Computed values

B3LYP-D4/C-PCM run on the aqueous cleavage of the Si-O bond of SiF3-OSi(OH)3 (a cluster model of SiO2) by OH⁻, 6 further explicit waters, etchant at 1 mol/L, associative path (remark: this method missed its lab check) finished: increase in Gibbs energy at 25 °C across the pair of points setting the barrier in ωB97M-V = 61.5 kJ/mol
B3LYP-D4/C-PCM run on H₃PO₄-assisted hydrolysis of the Si–O bond in Si(OH)₃-OTi(OH)₃ (titanium silicate cluster model) in aqueous solution, 3 further explicit waters, etchant at 1 mol/L, associative path (remark: this method missed its lab check; the metal has fewer neighbors than in many solids, so may react far more easily than its film; the metal may hold too few waters; forms with a further bridge, which can be much lower, were left out) finished: increase in Gibbs energy at 25 °C across the pair of points setting the barrier in ωB97M-V = 87.8 kJ/mol